We ran r2SCAN+rVV10 on bis(cyclopentadienyl)dimethylhafnium adsorbed on a full inhibitor layer of aniline (bound by aniline → C6H6N* + ½ H2; 1.9 per nm²), less one molecule per cell, on bare Ru(0001) (1.57 nm² cell) and found that its shortest adsorbate–surface C–Ru distance (C of the adsorbate, Ru of the surface) is 2.19 angstrom, its h(Hf) of the precursor above the uppermost heavy atom of the unperturbed layer is 2.2 angstrom and its net charge of the adsorbed molecule by Bader charge analysis is -0.31 e.
We ran r2SCAN+rVV10 on 3-hexyne adsorbed on OH-terminated disordered RuO2 layer on Ru(0001) at 3.8 OH/nm², modelling native ruthenium oxide (surface cell area 1.57 nm²) (remark: one patch of a glass that a learned potential made) and found that its shortest adsorbate–surface C–Ru distance (C of the adsorbate, Ru of the surface) is 2.06 angstrom, its maximum C-C bond elongation in the molecule upon adsorption is 5 % and its net charge of the adsorbed molecule by Bader charge analysis is 0.19 e.